compound	system	theory	remark	result
a-In–Ga–Zn–O with cation ratio In:Ga:Zn = 2:1:3	Zn atom (bonded to 4 O; 3.29 Å from the defect) at interstitial H (charge -1; as a hydroxyl; nearest metals Zn at 2.4 Å, Ga at 2.5 Å, Ga at 2.5 Å, Ga at 2.6 Å and Zn at 3.3 Å)	LAK on r²SCAN geometries	such values missed their lab check; a learned potential made the glass; metals trap two of the electrons, and in HSE06 such forms are almost never as stable as charge +1; includes a lasting rearrangement of the glass	⁶⁷Zn quadrupolar coupling constant C_Q 21.9 MHz
amorphous In-Ga-Zn oxide (In:Ga:Zn = 1:3:6)	Zn atom (bonded to 4 O; 3.60 Å from the defect) at an O vacancy holding one H (charge -1; as H on metal; the missing O was bonded to 4 Zn; nearest metals Zn at 1.6 Å, Zn at 1.8 Å, Zn at 1.8 Å, Zn at 2.3 Å and Zn at 3.1 Å)	HSE06 on r²SCAN geometries	such values missed their lab check; a learned potential made the glass; metals trap two of the electrons, and in HSE06 such forms are almost never as stable as charge +1; the sign means little, as η is near 1	⁶⁷Zn quadrupolar coupling constant C_Q -28.3 MHz
In-Zn-O in the amorphous phase (In:Zn at. ratio 1:5)	Zn atom (bonded to 4 O at 1.91 to 2.04 Å) (the higher in coupling of 2 such), quenched sample no. 4, free of defects	DFT-r2SCAN	such values missed their lab check; a learned potential made the glass	⁶⁷Zn quadrupolar coupling constant C_Q 23.5 MHz; quadrupole asymmetry parameter η 0.33
In-Zn-O in the amorphous phase (In:Zn at. ratio 1:3)	Zn atom (bonded to 5 O; to 4 O without the defect; 3.38 Å from the defect) at interstitial H (charge -1; as H on metal; nearest metals Zn at 1.7 Å, In at 1.9 Å, Zn at 2.2 Å, In at 2.5 Å and Zn at 2.9 Å)	DFT-r2SCAN	such values missed their lab check; a learned potential made the glass; usually not the lowest form at this charge	⁶⁷Zn quadrupolar coupling constant C_Q 24.0 MHz; quadrupole asymmetry parameter η 0.69
a-In–Ga–Zn–O with cation ratio In:Ga:Zn = 2:1:1	Zn atom (bonded to 4 O at 1.90 to 2.07 Å), quenched sample no. 8, free of defects	HSE06 on r²SCAN geometries	such values missed their lab check; a learned potential made the glass	⁶⁷Zn quadrupolar coupling constant C_Q 21.1 MHz
Ga-Zn-O in the amorphous phase (Ga:Zn at. ratio 5:1)	Zn atom (bonded to 4 O and 1 H; to 4 O without the defect; 1.85 Å from the defect) at interstitial H (charge -1; as H on metal; nearest metals Ga at 1.6 Å, Zn at 1.9 Å, Ga at 3.0 Å, Ga at 3.2 Å and Ga at 3.2 Å)	DFT-r2SCAN	such values missed their lab check; a learned potential made the glass; usually not the lowest form at this charge	⁶⁷Zn quadrupolar coupling constant C_Q -13.4 MHz; quadrupole asymmetry parameter η 0.71
In-Zn-O in the amorphous phase (In:Zn at. ratio 1:1)	Zn atom (bonded to 4 O; 3.72 Å from the defect) at an O vacancy (charge +2; the missing O was bonded to 4 In; nearest metals In at 1.7 Å, In at 2.5 Å, In at 2.7 Å, In at 2.7 Å and Zn at 3.5 Å)	HSE06 on r²SCAN geometries	such values missed their lab check; a learned potential made the glass; the structure isn't a minimum in HSE06	⁶⁷Zn quadrupolar coupling constant C_Q -29.9 MHz
In-Zn-O in the amorphous phase (In:Zn at. ratio 1:2)	Zn atom (bonded to 5 O; 3.60 Å from the defect) at interstitial H (charge +1; as a hydroxyl; nearest metals Zn at 2.5 Å, Zn at 2.5 Å, Zn at 2.7 Å, Zn at 2.7 Å and In at 2.8 Å)	DFT-r2SCAN	such values missed their lab check; a learned potential made the glass	⁶⁷Zn quadrupolar coupling constant C_Q -13.2 MHz; quadrupole asymmetry parameter η 0.61
amorphous In-Ga-Zn oxide (In:Ga:Zn = 1:4:1)	Zn atom (neighbours O at 1.93, 1.98 and 2.00 Å; H at 1.70 Å; nearest metal Ga at 2.98 Å; 1.7 Å from the defect) at an O vacancy holding one H (charge -1; as H on metal; the missing O was bonded to 2 Ga and 1 Zn; nearest metals Ga at 1.3 Å, Ga at 1.7 Å, Zn at 2.1 Å, Ga at 3.0 Å and Ga at 3.5 Å)	LAK on r²SCAN geometries	such values missed their lab check; a learned potential made the glass; metals trap two of the electrons, and in HSE06 such forms are almost never as stable as charge +1	⁶⁷Zn quadrupolar coupling constant C_Q -14.0 MHz; quadrupole asymmetry parameter η 0.71
low-density non-crystalline InGaZnO4 (mass density 5.53 g/cm³)	Zn atom (neighbours O at 1.91, 1.99 and 2.06 Å; H at 1.63 Å; nearest metal Zn at 2.71 Å; 1.63 Å from the defect) at an O vacancy holding one H (charge -1; as H on metal; the missing O was bonded to 3 In and 1 Zn; nearest metals Zn at 2.1 Å, In at 2.3 Å, In at 2.5 Å, In at 2.5 Å and In at 2.8 Å)	LAK on r²SCAN geometries	such values missed their lab check; a learned potential made the glass; it may ionize in a larger cell; metals trap two of the electrons, and in HSE06 such forms are almost never as stable as charge +1	⁶⁷Zn quadrupolar coupling constant C_Q -21.9 MHz; quadrupole asymmetry parameter η 0.84
a-In–Ga–Zn–O with cation ratio In:Ga:Zn = 1:1:4	Zn atom (bonded to 4 O at 1.90 to 2.15 Å), quenched sample no. 6, free of defects	HSE06 on r²SCAN geometries	such values missed their lab check; a learned potential made the glass	⁶⁷Zn quadrupolar coupling constant C_Q -31.5 MHz
a-In–Ga–Zn–O with cation ratio In:Ga:Zn = 3:1:2	Zn atom (bonded to 5 O; 2.77 Å from the defect) at interstitial H (charge -1; as H on metal; nearest metals In at 1.9 Å, In at 2.0 Å, Zn at 2.3 Å, Zn at 2.8 Å and In at 3.2 Å)	HSE06 on r²SCAN geometries	such values missed their lab check; a learned potential made the glass; usually not the lowest form at this charge	⁶⁷Zn quadrupolar coupling constant C_Q 27.6 MHz
amorphous Ga-Zn oxide (Ga:Zn = 1:2)	Zn atom (bonded to 4 O; 3.39 Å from the defect) at an O vacancy holding one H (charge -1; as H on metal; the missing O was bonded to 1 Ga and 2 Zn; nearest metals Zn at 1.4 Å, Ga at 1.6 Å, Zn at 2.3 Å, Zn at 3.2 Å and Zn at 3.3 Å)	LAK on r²SCAN geometries	such values missed their lab check; a learned potential made the glass; metals trap two of the electrons, and in HSE06 such forms are almost never as stable as charge +1	⁶⁷Zn quadrupolar coupling constant C_Q 39.8 MHz
Ga-Zn-O in the amorphous phase (Ga:Zn at. ratio 1:1)	Zn atom (bonded to 4 O and 1 H; to 4 O without the defect; 1.79 Å from the defect) at an O vacancy holding one H (charge +1; as H on metal; the missing O was bonded to 1 Ga and 3 Zn; nearest metals Zn at 2.0 Å, Zn at 2.0 Å, Ga at 2.1 Å, Zn at 2.1 Å and Ga at 3.2 Å)	LAK on r²SCAN geometries	such values missed their lab check; a learned potential made the glass	⁶⁷Zn quadrupolar coupling constant C_Q -16.5 MHz
Ga-Zn-O in the amorphous phase (Ga:Zn at. ratio 1:5)	Zn atom (bonded to 4 O at 1.91 to 2.03 Å), quenched sample no. 7, free of defects	DFT-r2SCAN	such values missed their lab check; a learned potential made the glass	⁶⁷Zn quadrupolar coupling constant C_Q -17.7 MHz; quadrupole asymmetry parameter η 0.65
a-In–Ga–Zn–O with cation ratio In:Ga:Zn = 1:1:2	Zn atom (bonded to 4 O; 2.55 Å from the defect) at interstitial H (charge -1; as a hydroxyl; nearest metals Zn at 2.5 Å, Zn at 2.6 Å, Ga at 2.7 Å, In at 2.9 Å and Zn at 3.0 Å)	DFT-r2SCAN	such values missed their lab check; a learned potential made the glass; metals trap two of the electrons, and in HSE06 such forms are almost never as stable as charge +1; includes a lasting rearrangement of the glass	⁶⁷Zn quadrupolar coupling constant C_Q 18.5 MHz; quadrupole asymmetry parameter η 0.74
a-In–Ga–Zn–O with cation ratio In:Ga:Zn = 5:1:6	Zn atom (bonded to 4 O; to 5 O without the defect; 2.78 Å from the defect) at an O vacancy holding one H (charge -1; as H on metal; the missing O was bonded to 3 In and 1 Zn; nearest metals Zn at 1.7 Å, In at 1.9 Å, In at 2.7 Å, Zn at 3.1 Å and In at 3.2 Å)	LAK on r²SCAN geometries	such values missed their lab check; a learned potential made the glass; metals trap two of the electrons, and in HSE06 such forms are almost never as stable as charge +1	⁶⁷Zn quadrupolar coupling constant C_Q 50.1 MHz
Ga-Zn-O in the amorphous phase (Ga:Zn at. ratio 2:1)	Zn atom (bonded to 4 O; 3.57 Å from the defect) at an O vacancy holding one H (charge -1; as H on metal; the missing O was bonded to 3 Ga; nearest metals Ga at 1.5 Å, Ga at 1.7 Å, Ga at 2.1 Å, Zn at 3.6 Å and Ga at 3.6 Å)	LAK on r²SCAN geometries	such values missed their lab check; a learned potential made the glass; metals trap two of the electrons	⁶⁷Zn quadrupolar coupling constant C_Q 17.5 MHz
amorphous In-Ga-Zn oxide (In:Ga:Zn = 1:2:1)	Zn atom (bonded to 5 O at 1.93 to 2.15 Å), defect-free, quenched sample 6	HSE06 on r²SCAN geometries	such values missed their lab check; a learned potential made the glass	⁶⁷Zn quadrupolar coupling constant C_Q 23.8 MHz
a-In–Ga–Zn–O with cation ratio In:Ga:Zn = 1:3:2	Zn atom (neighbours O at 1.90, 1.95, 1.96 and 2.05 Å; nearest metal Ga at 2.79 Å; 2.31 Å from the defect) at an O vacancy (charge +2; the missing O was bonded to 1 In, 2 Ga and 1 Zn; nearest metals In at 2.1 Å, Zn at 2.3 Å, Ga at 2.4 Å, Ga at 2.4 Å and In at 2.8 Å)	DFT-r2SCAN	such values missed their lab check; a learned potential made the glass	⁶⁷Zn quadrupolar coupling constant C_Q 28.1 MHz; quadrupole asymmetry parameter η 0.50
a-In–Ga–Zn–O with cation ratio In:Ga:Zn = 5:1:3	Zn atom (bonded to 4 O; to 5 O without the defect; 2.27 Å from the defect) at an O vacancy (charge +2; the missing O was bonded to 1 In and 3 Zn; nearest metals Zn at 2.2 Å, In at 2.2 Å, Zn at 2.3 Å, Zn at 2.3 Å and In at 2.8 Å)	DFT-r2SCAN	such values missed their lab check; a learned potential made the glass	⁶⁷Zn quadrupolar coupling constant C_Q 12.5 MHz; quadrupole asymmetry parameter η 0.73
In-Zn-O in the amorphous phase (In:Zn at. ratio 5:1)	Zn atom (bonded to 5 O; 3.54 Å from the defect) at interstitial H (charge -1; as H on metal; nearest metals In at 1.9 Å, In at 1.9 Å, In at 3.2 Å, In at 3.2 Å and In at 3.5 Å)	DFT-r2SCAN	such values missed their lab check; a learned potential made the glass; usually not the lowest form at this charge; includes a lasting rearrangement of the glass	⁶⁷Zn quadrupolar coupling constant C_Q -24.7 MHz; quadrupole asymmetry parameter η 0.68
In-Zn-O in the amorphous phase (In:Zn at. ratio 2:1)	Zn atom (bonded to 4 O at 1.93 to 2.13 Å), quenched sample no. 5, free of defects	DFT-r2SCAN	such values missed their lab check; a learned potential made the glass	⁶⁷Zn quadrupolar coupling constant C_Q -20.6 MHz; quadrupole asymmetry parameter η 0.37
a-In–Ga–Zn–O with cation ratio In:Ga:Zn = 3:1:1	Zn atom (bonded to 4 O; 2.51 Å from the defect) at interstitial H (charge -1; as a hydroxyl; nearest metals Zn at 2.3 Å, In at 2.5 Å, Zn at 2.5 Å, In at 2.7 Å and In at 3.0 Å)	DFT-r2SCAN	such values missed their lab check; a learned potential made the glass; metals trap two of the electrons, and in HSE06 such forms are almost never as stable as charge +1	⁶⁷Zn quadrupolar coupling constant C_Q -29.7 MHz; quadrupole asymmetry parameter η 0.64